Task: estimate the r²SCAN+SOC result for the Hf-Nb-Al compound Hf2NbAl in Cmcm, no. 63 (remark: doubtful: it includes the strain energy of another functional's geometry).
Answer: E_f -0.3 eV per atom

Task: estimate the r²SCAN result for PuFe2Si2 (plutonium iron silicide) in I4/mmm, no. 139 (remark: not the ground state; doubtful: it relaxed to a cell whose proportions differ from the given one's by over 8%).
Answer: E_f -0.4 eV per atom

Q: What does WC give for CdGeAs2 in Ama2?
A: The E_f is 0.0 eV per atom.
In experiments on CdGeAs2 (I-42d), the formation enthalpy is -64.8 kJ/mol.

Task: estimate the SevenNet-l3i5 (machine-learned potential) result for the Rh-Fe compound Rh8Fe in I4/mmm, no. 139.
Answer: E_f 0.0 eV per atom

Task: estimate the r²SCAN result for Al5N3As2 in R3m, no. 160 (remark: doubtful: it includes the strain energy of another functional's geometry).
Answer: E_f -0.8 eV per atom

Task: estimate the PET-MAD-S 1.6 (machine-learned potential) result for Fr4MgP2 (francium magnesium phosphide) in R-3m, no. 166.
Answer: E_f -0.4 eV per atom

Task: estimate the LDA result for the Hf-Ni compound Hf4Ni3 in P6/mmm, no. 191.
Answer: E_f -0.3 eV per atom

Task: estimate the LDA result for PbSnS3 in Cmcm.
Answer: E_f -0.6 eV per atom

Q: What does LDA give for Nb2SnVS8 (niobium tin vanadium sulfide) in Pmm2, no. 25 (remark: doubtful: it includes the strain energy of another functional's geometry)?
A: The E_f is -0.8 eV per atom.

Task: estimate the GGA-PBEsol result for V3AlN2 in P63/mmc.
Answer: E_f -1.0 eV per atom

Task: estimate the PET-OMat-S (machine-learned potential) result for CsYMnCl6 in P-31m.
Answer: E_f -2.0 eV per atom

Task: estimate the PET-OMAD-S (machine-learned potential) result for Zn4Hg3Se3Te4 in R3m.
Answer: E_f -0.3 eV per atom